reaction CH$_4$* → CH$_3$* + H* on Ru(0001) precovered with 6.9 CH$_3$ per nm², 1.02 nm² surface supercell by optB88-vdW//rev-vdW-DF2 (remark: the same calculation in rev-vdW-DF2 missed its lab check on clean surfaces' barriers) => activation barrier from the adsorbed reactant 0.88 eV, reverse activation barrier from the separately adsorbed products 0.56 eV, energy of the transition state relative to the gas-phase reactant 0.62 eV, energy of the transition state less that on the clean surface, both relative to the gas 0.03 eV
*MoO$_2$Cl → *MoO$_2$ + *Cl over Mo(110) by rev-vdW-DF2 (remark: this method missed its lab check; the saddle is mainly another motion than the bond's breaking) => activation barrier from the adsorbed reactant 0.22 eV